BaZrN2 (barium zirconium nitride) [No. 129], hole transport; r²SCAN+SOC; peak relaxation-time-normalized power factor at 300 K with S at least 100 μV K⁻¹ in absolute value 19 ×10¹⁰ W/(m K² s)
La2Hf2O7 (lanthanum hafnium oxide) [No. 36]; r²SCAN; energy above hull (E_hull) 64 meV atom⁻¹; atomisation energy per atom 7.46 eV atom⁻¹; crystallographic density Dx 7.74 g cm⁻³; heat of formation with spin-orbit effects included -3.782 eV atom⁻¹; vs lab value: La2Hf2O7 (pyrochlore, Fd-3m): density = 7.84 g/cm³
MgRuIrO6 [P-31c]; r²SCAN; phonon band center 391 cm-1; Debye temperature from the mean phonon frequency 750 K; max. phononic bandgap width 12 cm-1; energy of zero-point lattice vibrations 72.7 meV atom⁻¹; gravimetric heat capacity at constant volume (298 K) 0.400 J/(g K)
Ba2GaAsO [P21/m], at 600 K; r²SCAN+rVV10; cubic anharmonicity of the forces at classical thermal amplitudes as a percentage of the harmonic term 29; four-phonon scattering as a percentage of all scattering of heat-carrying phonons 19; tunnelling contribution as a percentage of thermal conductivity 20
Ag2SiP2 [I-42d]; r²SCAN; single-axis rms displacement u_rms (Ag, 0 K) 0.051 angstrom; single-axis rms displacement u_rms (Si, 0 K) 0.048 angstrom; single-axis rms displacement u_rms (P, 0 K) 0.049 angstrom
MgTe (magnesium telluride) [No. 160]; r²SCAN; powder SHG coefficient 6.03 pm/V; largest nonlinear optical coefficient d with fundamental and second harmonic polarised in the same direction 10.3 pm/V; Miller's rule coefficient Δ 0.097 pm/V
Dy3CuGeS7 [P63]; r²SCAN; highest phonon frequency ω_max 438 cm-1; ωLO,max at Γ 438 cm-1; phonon band center 203 cm-1; Debye temperature from the mean phonon frequency 390 K; max. phononic bandgap width 33 cm-1; energy of zero-point lattice vibrations 37.8 meV atom⁻¹
K2MgH4 [I4/mmm]; r²SCAN; dimensionless Fröhlich coupling strength for electrons 1.53; Eb (electron polaron) 178 meV; m*_pol (electron) 0.64 m_0; average LO phonon energy 114 meV